Calculated properties

aqueous [Ga(C7H4O3)(H2O)4]⁺, octahedral, singlet, ligand bound by 1 carboxyl O and 1 phenolic O; ligand, in any protonation state: salicylate; B3LYP-D4/C-PCM with 12 explicit outer waters; mean bond length from Ga to the ligand's carboxyl O: 1.930 Å; mean bond length from Ga to the ligand's phenolic O: 1.931 Å; mean bond length from Ga to water: 2.018 Å; number of hydrogen bonds donated to the outer waters: 8; number of hydrogen bonds accepted from the outer waters: 4